Q: What does optB86b-vdW on r2SCAN geometries give for Pd diffusion via vacancies in OsAl in Pm-3m (substitutional on the Os site, paired with V_Os) (remark: the same calculation in r2SCAN missed its lab check; an upper bound)?
A: The diffusion activation energy at constant vacancy concentration is 2.75 eV.

Q: What does RPBE//r2SCAN+rVV10 give for the reaction SiHCl3(g) → SiHCl2* + Cl* (dissociative adsorption; SiHCl2 goes to the Ge atom and Cl to the B atom) at the two atoms of one dimer (bare Ge and bare B) on Ge(001)-(2×1) with all other surface sites capped by H (2.56 nm² simulation cell) (remark: r2SCAN+rVV10 missed its lab check on barriers)?
A: The activation barrier relative to the adsorbed state is 0.40 eV, the transition-state energy relative to the separated reactants is 0.74 eV and the overall reaction barrier, maximum energy rise from any state to a subsequent state is 0.74 eV.

Q: What does rev-vdW-DF2 give for inward diffusion of H at the Mo(100) surface (the most weakly bound atom of an adsorbed layer of 10.1 H atoms/nm² (8 per cell), with the others left on the surface, from its most stable site up to 2.15 Å deep to that 2.15 to 4.3 Å deep) (remark: not checked against measurements)?
A: The overall energy barrier without zero-point correction is 0.32 eV, the ΔE_ZPE (transition state minus initial state) is -0.02 eV and the attempt frequency at 300 °C is 9.9e+12 s⁻¹.

Q: What does HSE06 give for an O vacancy near the interface of amorphous HfO2 on amorphous Al2O3 (3.0 Å into the amorphous HfO2 from interface 1, at a site bonded to 3 Hf, Fermi level at the VBM of amorphous HfO2, against O2 molecules) (remark: one site in one model; not converged with the cell's size; a lower structure may be missing; not checked against measurements)?
A: The E^f (q = +2) is -1.95 eV.

Task: estimate the r2SCAN result for silicon carbide in P63mc (wurtzite phase, under pure shear stress on the (10-10) plane in the [-12-10] direction).
Answer: shear-induced dilatation at 1.4% shear strain 0.0 %, shear-induced dilatation at 3.5% shear strain 0.0 %, shear-induced dilatation at 7% shear strain 0.0 %, shear-induced dilatation at 10.5% shear strain 0.0 %, shear-induced dilatation at 14% shear strain 0.0 % and shear-induced dilatation at 17.5% shear strain -0.1 %

Q: What does r2SCAN on HSE06 geometries give for the Ge-Sc pair (Ge_Zr–Sc_Zr) in monoclinic zirconium oxide (charge 0, spin 1/2, about C1 symmetry, nucleus: Sc with 6 O at 2.05 to 2.28 Å, part of the defect, 2.85 Å from the atom with the most spin) (remark: not checked against measurements; a lower, rearranged state exists)?
A: The ⁴⁵Sc quadrupolar coupling constant C_Q is -31.4 MHz.

Task: estimate the ωB97X-D3(BJ) result for the association complex formed by MoH2Cl2 and SiH4 in the gas phase before they exchange ligands to yield MoH3Cl and SiH3Cl (total spin 1).
Answer: Si–Cl distance (bond formed in the reaction) 3.40 Å and Mayer bond order (MBO) of the Si–Cl bond created during the reaction 0.00

Q: What does RPBE//rev-vdW-DF2 give for SiH2Cl on Si-terminated NiSi2(111) with 8.7 Cl atoms per nm² preadsorbed (periodic surface cell of 1.15 square nanometres) (remark: the same calculation in rev-vdW-DF2 missed its lab check on clean surfaces; the surface itself rearranges; the layer rearranges into a higher form than its reference, and a lower one may exist)?
A: The formation energy relative to SiH4(g), HCl(g) and H2(g) is 1.22 eV and the shift in adsorption energy vs. the clean surface (positive if weaker) is 2.18 eV.

Task: estimate the DD-PBE0 + transition-state theory with r2SCAN prefactors result for an O vacancy in amorphous InGaZnO4 (mean over sites) (remark: a learned potential made the glass; not checked against measurements; in r2SCAN it would probably ionise first at most sites; a larger cell would probably lower r2SCAN's barrier at most sites).
Answer: order of magnitude (log10) of the per-second rate of the vacancy's lowest-barrier move at 100 °C, charge state 0 -9.8 and order of magnitude (log10) of the per-second rate of the vacancy's lowest-barrier move at 400 °C, charge state 0 0.7

Q: What does r2SCAN give for grain boundary diffusion of Hf along the Σ5 (210)[001] symmetric tilt grain boundary in fcc Ir (remark: this method missed its lab check)?
A: The activation energy for migration of the Hf–vacancy pair on Ir sites along [001] is 2.45 eV, the activation energy for migration of the Hf–vacancy pair on Ir sites along [1-20] is 3.01 eV and the Hf interstitial(cy) migration barrier along [001] is 2.55 eV.

Q: What does HSE06 give for an As-on-Te substitution in BiSbTe3 in P2/m (ordered alloy, 2n, first shell of 1 Sb plus 2 Bi averaging 3.04 Å, elemental-reservoir limit with zero chemical potential offsets) (remark: an unsure finite-size correction; not checked against measurements)?
A: The defect formation energy at mid-gap is 0.57 eV, the defect charge state q (E_F at midgap) is -1 e and the formation energy E_f of the defect with charge -1 for a Fermi level at the top of the valence band is 0.89 eV.

Task: estimate the PBEsol ΔSCF on r2SCAN+rVV10 geometries result for a C atom (in C2H5Zn; bonded to 2 H, C and Zn) of the adsorbed product of the step O-H* + ZnEt2 → O-ZnEt* + C2H6 on Si0.5Ge0.5(100) slab with one Si-bound OH and one Ge-bound H per dimer, alternating between the two sides of the row (coverage = 0.82/nm2) (remark: not checked against measurements; one random arrangement of the alloy; the product may have lower forms).
Answer: core-level C 1s binding-energy shift relative to C bonded to 2 H, C and Zn in gaseous ZnEt2 -0.55 eV

Q: What does r2SCAN give for a V_N–H complex near the Si3N4/polar Al0.25Ga0.75N interface (1.4 Å into amorphous Si3N4 from interface 2 (N face, (000-1), of Al0.25Ga0.75N)) (remark: one site in one model; shallow levels aren't counted; the passivant doesn't stay bonded at the defect; its depth differs with its charge)?
A: The preferred charge state in the p-type limit (Fermi level at the Al0.25Ga0.75N VBM) is 2 e and the favored charge state under n-type-limit conditions, E_F = E_C of Al0.25Ga0.75N is 0.00 e.

Q: What does optB88-vdW//rev-vdW-DF2 give for the reaction SiH3N(CH3)2* → SiH2N(CH3)2* + H* on Si-terminated IrSi(011) (axes b < a < c) precovered with 3.8 N(CH3)2 per nm² (periodic surface cell of 1.57 square nanometres) (remark: the same calculation in rev-vdW-DF2 missed its lab check on clean surfaces' barriers; the layer rearranges into a higher form than its reference, and a lower one may exist; the clean surface's value is doubtful)?
A: The ΔΔE_TS (covered − clean, each vs. gas phase) is 1.08 eV.

Q: What does r2SCAN+rVV10 give for a free-standing wurtzite (P6_3mc) ZnO(0001) slab with 7 cation layers (2×2 cell, adsorbates: OH⁻ (positive face) and H⁺ (negative face), coverage 2 per 36 Å² on each face) (remark: not checked against measurements)?
A: The ⟨d_bond⟩ in cation layer 1 from the P+ face is 2.029 Å, the ⟨d_bond⟩ in cation layer 2 from the P+ face is 1.974 Å, the ⟨d_bond⟩ in cation layer 3 from the P+ face is 1.971 Å, the ⟨d_bond⟩ in cation layer 4 from the P+ face is 1.971 Å, the ⟨d_bond⟩ in cation layer 5 from the P+ face is 1.971 Å and the ⟨d_bond⟩ in cation layer 6 from the P+ face is 1.972 Å.

Task: estimate the HSE06 at r2SCAN's lattice result for interstitial H next to interstitial H in ZnTe in F-43m (charge 0, nearly D2d symmetry).
Answer: H-H bond distance at the defect in a 64-site cell with one k-point 0.750 Å